First-principles data

* alpha-alumina (R-3c), defect pair of La incorporated on the Al sublattice and Zn incorporated on the Al sublattice, in its lowest form at each charge: r2SCAN (remark: not checked against measurements) trace of the relaxation volume tensor for q = -1, E_F at the VBM 23.0 Å3, relaxation volume (charge state -1, electron reservoir at the CBM) 15.1 Å3, formation energy shift per percent of tensile biaxial (001) strain, q = -1, at E_F = E_V -845 meV/%, lowest slope of formation energy vs. tensile strain among defect orientations, uniaxial stress along [100], charge -1, Fermi level at the valence band maximum -327 meV/%, strain coefficient of the formation energy (tension positive) for uniaxial loading along [100] with free lateral relaxation, most positive over orientations, charge -1, Fermi level at E_V -276 meV/%
* (21-31) twin in hcp Ru with Co atoms at the boundary, substituting for Ru, 1.07 solute atoms per nm²: r2SCAN + Landauer transport (remark: this method missed its lab check on pure metals' clean boundaries; what a magnetic solute adds depends strongly on the functional; the functionals differ on the solute's moment; may not be converged) specific resistance of the spin-up channel 1.57 fΩ m², spin-down specific resistance 1.55 fΩ m²
* 4H-silicon carbide, defect pair of Be incorporated on the Si sublattice and the F interstitial, 4H polytype, charge 0, spin 1/2, on the hexagonal site of Si, about Cs symmetry, nucleus: Be with 1 F at 1.52 Å and 2 C at 1.71 Å, part of the defect, 2.46 Å from the atom with the most spin: r2SCAN on HSE06 geometries ⁹Be isotropic hyperfine interaction constant a 2.67 MHz, dipolar hyperfine coupling constant T of ⁹Be (A∥ = a_iso + 2T) -1.08 MHz, beryllium-9 nuclear quadrupole coupling constant (NQCC) -2.29 MHz, site spin magnetisation (Voronoi-cell integration) 0.032 electrons
* beryllium-doped ZrO2 in the polar Pca2_1 phase, Be on 3.12% of cation sites with compensating V_O on 1.56% of O sites, (001) film at -2% biaxial strain, one quasi-random Zr31BeO63 cell, uniform polarization reversal with oxygen crossing the cation planes, through Pbcm: PBEsol (remark: not checked against measurements) switching barrier E_b 121.9 meV per formula unit, ΔE between final and initial polarization states, E_final − E_initial, with dopants kept on their original sites 10.3 meV per formula unit, P_sp (half the switching charge along c) 70.4 μC/cm2
* Al(OH)2(H2O)-NHAl(OH)2(H2O) dissolved in water, before any attack on the bond shown by the dash: B3LYP-D4/C-PCM Al-N bond distance (bond to the leaving group) 1.929 Å
* nickel (Fm-3m), kink in the A-type step on the (111) surface, unreconstructed, from the vicinal (9 7 13) surface with kinks 6.1 Å apart and terraces 8.2 Å wide: r2SCAN+rVV10 on rescaled PBEsol geometries (remark: this method missed its lab check) kink energy 174 meV, average thermal kink spacing estimated at 25 °C for non-interacting kinks 110 nm, average thermal kink spacing estimated at 200 °C for non-interacting kinks 9.0 nm, average thermal kink spacing estimated at 400 °C for non-interacting kinks 2.7 nm
* tantalum disilicide (P6222), free-standing (0001) slab, 2.4 nm thick,, 11 atomic layers: PBEsol on rescaled r2SCAN geometries (remark: this method missed its lab check on elements' work functions) workfunction ϕ 4.26 eV
* gaseous S(OH)(OtBu), name: (tert-butoxo)(hydroxo)sulfur: binary-encounter-Bethe (BEB) theory on Hartree-Fock orbitals with an ωB97M-V threshold (remark: not checked against measurements) total cross section for ionization by electron impact at 70 eV 16.5 Å², total cross section for ionization by electron impact at 100 eV 16.3 Å², total cross section for ionization by electron impact at 200 eV 13.2 Å², total cross section for ionization by electron impact at 500 eV 7.89 Å², total cross section for ionization by electron impact at 1000 eV 4.81 Å²